First-principles data

compound & space group & case & theory & remark & magnetic moment [μB/atom] \\
\hline
As1 Fe1 Ni5 & #123 & - & mBEEF & - & 0.7 \\
(110) CsCl-type SmTl surface & - & t$_{film}$ = 11.0 Å & DFT (PBEsol) & - & 3.0 \\
(100) zircon-type EuCrO$_{4}$ surface & - & t$_{film}$ = 7.3 Å & SOGGA & - & 1.2 \\
(001) Au1 Ni1 surface & #129 & t$_{film}$ = 20.8 Å & optPBE-vdW & - & 0.2 \\
Gd1 O4 V1 & - & film with its surfaces parallel to the (100) planes, ~7 Å thick, outermost O replaced by S & DFT (PBEsol) & - & 1.2 \\
Gd2Au2Sn & P4/mbm & (100) surface, 3.9 Å film & HSE03 & - & 3.0 \\
TiVCoAl & F-43m & (110) surface, 6.3 Å film & r2SCAN+rVV10 & doubtful & 0.8 \\
TaNb2Co9 & R-3m & (0001) surface, 6.2 Å film & r2SCAN meta-GGA & - & 0.7 \\
Cl4 K1 O1 Os1 & #12 & two-dimensional crystal, layer number N = 1 & rVV10 & doubtful & 0.1 \\
(11$\bar{2}$0) Co1 Pt2 Rh1 surface & #166 & t$_{film}$ = 6.7 Å & HSEsol & - & 1.1 \\
Co2 Pd12 Rh1 & #12 & - & r2SCAN meta-GGA & doubtful: the cells may be in different spin or electronic states, so their differences needn't come from the stated change & 0.6 \\
(110) Mn3 Ni5 Pt2 surface & #47 & t$_{film}$ = 8.4 Å & DFT (PBEsol) & - & 1.4 \\
Co1 Fe1 Zn1 & - & film with its surfaces parallel to the (110) planes, ~10 Å thick, outermost Co replaced by Rh & DFT (PBEsol) & - & 1.2 \\
(001) Pu1 Sb1 surface & #225 & t$_{film}$ = 12.3 Å & HSEsol & - & 2.5 \\
Co4 Ni1 & #87 & - & optB88-vdW+SOC & - & 1.4 \\
(010) Ni1 O6 V2 surface & #38 & t$_{film}$ = 10.7 Å & PBEsol+U & - & 0.2 \\
(100) Al5 Ga1 Mn4 surface & #12 & t$_{film}$ = 17.7 Å & r2SCAN+rVV10 & - & 1.2 \\
VAu3 & P63/mmc & - & DFT (PBEsol) & not the ground state & 0.6 \\
(111) Pd3 V1 surface & #221 & t$_{film}$ = 8.9 Å & DFT (PBEsol) & doubtful: the cell isn't fully relaxed & 0.2 \\
(11$\bar{2}$0) Au1 Co1 In1 surface & #156 & t$_{film}$ = 4.4 Å & r2SCAN meta-GGA & - & 0.6 \\
MnFeSn4 & I422 & (100) surface, 9.7 Å film & r2SCAN meta-GGA & - & 0.9 \\
C1 Fe2 & - & film with its surfaces parallel to the (010) planes, ~10 Å thick, outermost Fe replaced by Ni & r2SCAN meta-GGA & - & 1.2 \\
MgMnF4 & C2/c & (001) surface, 3.6 Å film & r2SCAN+rVV10 & - & 0.8 \\
(10$\bar{1}$1) Co4 Rh1 surface & #166 & t$_{film}$ = 8.8 Å & r2SCAN meta-GGA & - & 1.7 \\
(001) Ge1 Mn1 Sc1 surface & #139 & t$_{film}$ = 13.4 Å & HSE06 hybrid DFT & doubtful: the cells may be in different spin or electronic states, so their differences needn't come from the stated change & 1.2 \\
Cu2 Gd1 Si2 & #139 & - & r2SCAN meta-GGA & - & 1.4 \\
inverse Heusler Mn2CoSi & F-43m & - & DFT (PBEsol) & - & 0.7 \\
As2 Ca1 O8 V1 & #12 & - & HSEsol & - & 0.1 \\
(100) Co3 Ni1 surface & #59 & t$_{film}$ = 4.0 Å & mBEEF & - & 1.6 \\
Hf3 S4 Se4 V1 & #6 & two-dimensional crystal, layer number N = 1 & rVV10 & - & 0.1 \\
Cr2 Ge1 Se6 V1 & #146 & - & DFT (PBEsol) & - & 0.7 \\
Cs2RuCl6 & Fm-3m & (110) surface, 14.3 Å film & DFT (PBEsol) & - & 0.2 \\